DFT results

orthorhombic Al₄CoLa (#63) was studied in r²SCAN, where its enthalpy of formation equals -0.5 eV/atom. Na2ReBr6 (P21/c) was studied in derived from the RPA on the spins' coupling (on r2SCAN+U's orbitals), where its RPA stabilization energy of the lowest antiferro- or ferrimagnetic order over FM equals 7 meV per magnetic atom. The (110) surface of MnCu2Ag (Fm-3m) was studied in r²SCAN, where its surface energy per unit area equals 1.4 J/m². Within HSE, orthorhombic ZrGaNaO₄ (#26) is found to have a computed energy band gap of 4.6 eV. Within r2SCAN+rVV10, a (010) slab of monoclinic InAgI₄ (#13) is found to have a surface energy per unit area of 0.2 J/m². Within r2SCAN+rVV10, monoclinic Bi₂SnIn₂ (#12) is found to have a mean atomic volume of 30 Å³/atom. orthorhombic VMnLiO₄ (#63) was studied in spin-polarised G0W0@HSE06, where its energy of the lowest unoccupied d state relative to the CBM (G0W0 on HSE06) equals 0.00 eV. orthorhombic AlFe₁₄Ge (#65) was studied in r²SCAN, where its total magnetic moment per atom equals 2.2 μB per atom. Within r²SCAN, rhombohedral SnMgBi₂O₆ (#146) is found to have a total magnetic moment per atom of 0.0 μB per atom. A (30-32) slab of hexagonal magnesium stannide (Mg₂Sn) (#189) was studied in r²SCAN, where its IP equals 3.9 eV. Sc2Fe (I4/mmm) was studied in r²SCAN, where its G equals 44 GPa and its Young's modulus E equals 109 GPa. K2LiMnH6 (P-3m1) was studied in r²SCAN (remark: not an altermagnet), where its transport spin polarization for the optimal current direction equals 0.00 %, its largest altermagnetic splitting between spin-up and spin-down bands equals 0.00 eV and its average altermagnetic spin splitting equals 0.000 eV.